DFT results

r2SCAN+rVV10 with HSE06 band edges run on TiS3 [P21/m], Br on S's site, site 2e at 0.74 0.25 0.45, in the growth that favours it most (remark: further charges may be stable) finished: midgap formation energy = 1.29 eV
r2SCAN+rVV10 run on NbSe₂Br₂ [#12] finished: energy of exfoliation = 15.4 meV/Å², exfoliation energy = 60 meV per atom, monolayer ionization energy = 5.54 eV, electron affinity of the monolayer = 4.15 eV
hybrid DFT (HSE06) run on anatase titania, Mg–N complex (Mg_Ti–N_O) (remark: Mg_Ti–N_O(+5) has rearranged away from the named sites; Mg_Ti–N_O(+5) may not be converged) finished: (+5/+2) CTL above the VBM = 2.25 eV, (+5/+2) CTL below the CBM = 1.40 eV
DFT (r2SCAN) run on ordered Sc₀.₁₂₅Al₀.₈₇₅N [#8], neutral N monovacancy, N-rich growth, Wyckoff site 4b at x = 0.03, y = 0.26, z = 0.18 finished: unrelaxed formation energy E_f = 5.55 eV, change in net magnetic moment = 1 Bohr magnetons
hybrid DFT (HSE06) run on scandium thiophosphate (ScPS₄) [#2], (0 0 1) surface, S-terminated, with S and S beneath, from the bulk band edges finished: E_vac − E_CBM = 4.27 eV
hybrid DFT (HSE06) run on rhombohedral LaAlO3 [R-3c], N on O's site next to a vacancy of Al finished: binding energy of the complex for neutral pair from neutral constituents (energy cost of separating the pair) = 4.11 eV
DFT (r2SCAN) run on zinc tantalate (ZnTa₂O₆) [#44], (1 0 0) surface, terminated by 2 O, with ZnTa₂O₂ beneath, from the bulk band edges finished: E_vac − E_CBM = 3.89 eV
DFT (r2SCAN) run on Ba₄Sc₃O₁₀(1 0 3) surface [#139], ScO-terminated, with O beneath finished: work function Φ = 4.53 eV